Within HSE06//r2SCAN+rVV10, an isolated Fe adatom on Cl-passivated Si(111) with one Cl per top-layer Si atom (remark: the same calculation in r2SCAN+rVV10 missed its lab check on barriers; the adatom is metastable, as it's lower once it enters or rearranges the surface; it may sink or react before it hops) is found to have a surface migration energy by the hopping mechanism, easiest direction of 0.632 eV.

an Ag adatom on W(100) was studied in r2SCAN+rVV10 (remark: this method missed its lab check on barriers; the slab's magnetism may be an artefact), where its surface migration energy by the hopping mechanism, easiest direction equals 0.453 eV and its hopping diffusion barrier along the second easiest direction equals 0.477 eV.

Within RPBE, an isolated W adatom on Al(111) under 1.5% biaxial compressive strain (remark: not checked against measurements; the adatom is metastable, as it's lower once it enters or rearranges the surface) is found to have a surface migration energy by the hopping mechanism, easiest direction of 0.090 eV and an activation energy for adatom exchange with a surface atom of 0.475 eV.

a lone Fe ad-atom directly on AlN(10-10), with no layer in between was studied in HSE06//r2SCAN+rVV10 (remark: the same calculation in r2SCAN+rVV10 missed its lab check on barriers), where its surface migration energy by the hopping mechanism, easiest direction equals 0.418 eV and its hopping diffusion barrier along the second easiest direction equals 1.436 eV.